formula, case, theory, remark, stable charge state with the Fermi level at the VBM of monoclinic HfO2 [e], stable charge state at EF = E_CBM of monoclinic HfO2 [e]
interstitial O near the interface of monoclinic HfO2(001) on amorphous SiO2, "2.3 Å into the monoclinic HfO2 from interface 2, bonded to 3 Hf at charge 0, bonded to 3 Hf at charge -2", DFT-HSE06, one site in one model; shallow levels aren't counted; the defect moves or rebonds away from this site; its depth differs with its charge, 0.00, -2